We ran DFT (r2SCAN) on Ta8Au in I4/mmm and found that its bandwidth of hyperbolic dispersion is 0.00 eV and its mean imaginary part of the interband dielectric function from 800 to 2500 nm is 55.

When Y₆Ir₂Ga in #71 is calculated with DFT (r2SCAN), the bandwidth of hyperbolic dispersion is 0.00 eV and the mean imaginary part of the interband dielectric function from 800 to 2500 nm is 36.